Simulation summary

rev-vdW-DF2 run on activated complex for phosphorus diffusion into the aluminum-terminated (100) face of RuAl, 1.4 P nm⁻², linking the most stable surface site with the most stable site at a depth of 2.15–4.3 Å (remark: the saddle leads to a state with a displaced host atom) finished: vibrational frequency of P in the fixed host (lower of two modes across the path) = 442 cm⁻¹, vibrational frequency of P in the fixed host (higher of two modes across the path) = 501 cm⁻¹